DFT (PBEsol) run on TaW3Ni2 [Fmm2] finished: mean density of states in a window of roughly ±0.4 eV centred on EF = 0.876 states/eV per atom, Voigt–Reuss–Hill shear modulus = 140.6 GPa, Hill-averaged Young's modulus = 363.4 GPa, maximum phonon frequency at Γ (simulation cell) = 360.7 1/cm, mixing energy relative to W2Ni and Ta2Ni in the I4/mcm structure = -9.876 meV/atom, Poisson's ratio (Hill) = 0.292
r2SCAN meta-GGA run on MgCdGe2As4 [I-4] finished: average electron effective mass = 0.06 m0